Computed values

Calculations on Mg substituting for Ta in rock-salt TaC (space group Fm-3m) (1 in 16) with r2SCAN+SOC (remark: doubtful) yield a substitution energy of 1.51 eV.
With SOGGA, we obtain for Ta₆CoC₃S₆ (space group C2/m, monoclinic) a density of states within about 0.4 eV of the Fermi energy of 0.337 states/eV per atom, a spin polarization around the Fermi energy of -12.69 % and a largest on-site spin moment of 1.497 Bohr magnetons.
With DFT (LDA), we obtain for Sn on the Ti site (Sn_{Ti}) (site 1 of 6) in Ti₆V₂CN₃ (space group Cm, monoclinic) (1 out of 18) a density of states within about 0.4 eV of the Fermi energy of 0.648 states/eV per atom.
Calculations on Sr2Mg2ZnCu3Si4 (space group Cm) with AM05 yield a density of states within about 0.4 eV of the Fermi energy of 0.368 states/eV per atom.